compound & system & theory & remark & energy relative to 0.667 rock-salt SrO + 0.333 rock-salt BaO [meV per formula unit] \\
\hline
rocksalt-structured SrO/BaO superlattice with (001) interfaces & repeating sequence of 2 then 1 cation planes, unstressed cell & r2SCAN+rVV10 & not checked against measurements & 73.3 \\